Computed values

Crystal & Symmetry & Theory & Result \\
\hline
O$_{14}$P$_4$RaV$_2$ & No. 2 & r²SCAN+U & effective electron mass in the a direction 6.0 m0 \\
Cr$_2$K$_4$O$_7$ & No. 5 & r²SCAN+U & electron effective mass m$_e$* along the b direction 18 m0; electron effective mass m$_e$* at 3° from c 23 m0 \\
Cs$_2$Li$_2$P$_2$S$_6$ & No. 12 & r²SCAN+rVV10 & electron effective mass m$_e$* along the b direction 0.40 m0; electron effective mass along the c axis 0.82 m0; electron effective mass perpendicular to the bc plane 3.9 m0 \\
CdMgTe$_2$ & No. 156 & r²SCAN+rVV10 & in-plane (ab) electron effective mass 0.29 m0; electron effective mass along the c axis 0.46 m0 \\
PrRb$_3$Se$_6$Tb$_2$ & No. 12 & r²SCAN+rVV10 & electron effective mass m$_e$* along the b direction 0.47 m0; effective electron mass in the a direction 0.47 m0; out-of-plane (⊥ ab) electron effective mass m* 0.70 m0 \\
LaNiIrO6 & P312 & r²SCAN+U & in-plane (ab) electron effective mass 2.7 m0; electron effective mass along the c axis 1.7 m0 \\
orthorhombic CaO$_3$Ti & No. 62 & r2SCAN & electron effective mass m$_e$* along the b direction 0.75 m0; effective electron mass in the a direction 1.0 m0; electron effective mass along the c axis 1.1 m0 \\
Ti$_{2}$IBrCl$_{2}$ & Pmn2$_{1}$, No. 31 & r²SCAN+U+rVV10 & effective electron mass in the a direction 4.8 m0; electron effective mass m$_e$* along the b direction 6.5 m0 \\
monoclinic KLuO$_8$W$_2$ & - & r2SCAN & electron effective mass m$_e$* at 20° from c 1.9 m0; effective mass of electrons at an angle of 20° to the normal of the (100) plane 3.5 m0; electron effective mass m$_e$* along the b direction 44 m0 \\
As$_2$Cd$_2$CsK & No. 99 & r²SCAN+rVV10 & in-plane (ab) electron effective mass 0.11 m0; electron effective mass along the c axis 0.22 m0 \\
B$_2$Ga$_2$O$_7$Rb$_2$ & No. 14 & r2SCAN & conduction-band effective mass at 13° from [10$\bar{1}$] 0.47 m0; electron effective mass m$_e$* along the b direction 0.50 m0; conduction-band effective mass at 6° from [101] 0.51 m0 \\
Y4N2SeS2 & C2/m & r2SCAN & electron effective mass m$_e$* along the b direction 0.48 m0; electron effective mass m$_e$* at 19° from a 1.8 m0; m$_e$* (19° from c*) 4.8 m0 \\